DFT results

Y2AsS (space group R-3m); r2SCAN+rVV10; elongation of the Wulff polyhedron 1; flatness of the Wulff construction 1.008; fraction of the Wulff shape covered by the predominant {hkl} family 99 %; ⟨γ⟩_Wulff 0.90 J m⁻²; E_f of a 5 nm nanoparticle -1.914 eV atom⁻¹; sphericity of the Wulff shape 0.81
BaCu4As2 (space group R-3m); r²SCAN; elongation of the Wulff polyhedron 1.21; flatness of the Wulff construction 1; fraction of the Wulff shape covered by the predominant {hkl} family 33 %; ⟨γ⟩_Wulff 0.714 J m⁻²; E_f of a 5 nm nanoparticle -0.297 eV atom⁻¹; sphericity of the Wulff shape 0.95
Ba9In4 (space group I4/m); r2SCAN+rVV10; elongation of the Wulff polyhedron 1.01; flatness of the Wulff construction 1; ⟨γ⟩_Wulff 0.52 J m⁻²; E_f of a 5 nm nanoparticle -0.227 eV atom⁻¹; sphericity of the Wulff shape 0.97
Zn2WO4 (space group C2/c); r2SCAN+U; elongation of the Wulff polyhedron 2.06; flatness of the Wulff construction 1.44; fraction of the Wulff shape covered by the predominant {hkl} family 38 %; ⟨γ⟩_Wulff 0.44 J m⁻²; E_f of a 5 nm nanoparticle -1.658 eV atom⁻¹; sphericity of the Wulff shape 0.82